| Formula | Space group | Method | Result |
|---|---|---|---|
| C12H8F2N2 | P21/c | HSE06 | computed band gap 2.51 eV |
| Sn2ZnK2Se6 | P4/ncc | r2SCAN+rVV10 | electrons per atom (filled shells, Sn 5p) 2.1; electrons per atom (filled shells, Se 4p) 4.7; band centre from the valence band top (filled shells, Se 4p) -1.69 eV |
| CoNi14As | Amm2 | r²SCAN | mean Bader basin volume (Co) 10.2 Å³; mean Bader basin volume (Ni) 10.6 Å³; mean Bader basin volume (As) 13.6 Å³ |
| Ce2LiRb3S6 | C2/m | r2SCAN+rVV10 | energy above hull 23 meV/atom; cohesive energy 4.41 eV/atom; density 3.72 g/cm³ |
| NiFeO5P | Pnma | r2SCAN+U | net magnetic moment 0.00 μB/atom |
| sodium iron double tungstate | P2/c | r2SCAN+U | bulk over shear modulus 1.99; longitudinal sound speed 4.97 km/s; transverse sound speed 2.73 km/s; mean sound speed 3.04 km/s; Debye temperature 398 K; minimum lattice thermal conductivity 1.1 W/(m K) |
| RuAgNaF6 | P-31c | r²SCAN | field gradient Vzz (Na) 0.57 ×10²¹ V/m²; field gradient's asymmetry (Na) 0.01; quadrupole coupling size (Na) 1.43 MHz; highest NQR line (Na) 0.713 MHz; field gradient Vzz (Ag) -2.52 ×10²¹ V/m²; field gradient's asymmetry (Ag) 0.64 |
| Mo5V2 | C2/m | r²SCAN | field gradient Vzz (V) -0.22 ×10²¹ V/m²; field gradient's asymmetry (V) 0.93; quadrupole coupling size (V) 0.276 MHz; highest NQR line (V) 0.054 MHz |